Calculated properties

oxygen vacancy near the interface of silicon (001) with SiO2, d = 1.5 Å from interface 2 into a-SiO2, local coordination 2 × Si by DFT (r2SCAN) (remark: one site in one model; shallow levels aren't counted) → defect charge stable across the Si bandgap 0.00 e